Computed values

1. BiSbTe3 [R-3m], (10-17) facet: r2SCAN+rVV10 surface energy 0.40 J m-2
2. Ca2Au7Al3 [P2/m], (10-1) facet: r2SCAN surface energy 0.90 J m-2
3. BeSiP2 [I-42d], (211) facet: r2SCAN surface energy 1.28 J m-2
4. Gd2MoO6 [C2/c], (42-1) facet: r2SCAN+U surface energy 0.83 J m-2
5. CdGa4Sb4Se [Cm], (30-2) facet: r2SCAN surface energy 0.48 J m-2
6. Ba2La2MgTi3O12 [P1], (010) surface: r2SCAN surface energy 1.22 J m-2
7. Ta2Be [I4/mcm], (101) facet: r2SCAN surface energy 3.05 J m-2
8. Sc3TlO [Pm-3m], (110) facet: r2SCAN+rVV10 surface energy 1.55 J m-2
9. SrAg2Au4 [I4/mmm], (112) facet: r2SCAN surface energy 0.85 J m-2
10. Ag5Te3 [I4/mcm], (310) facet: r2SCAN+rVV10 surface energy 0.40 J m-2
11. Y3AsSe2 [Immm], (103) facet: r2SCAN surface energy 0.64 J m-2
12. NbI4 [Cmc21], (112) facet: r2SCAN+rVV10 (remark: may be polar) surface energy 0.28 J m-2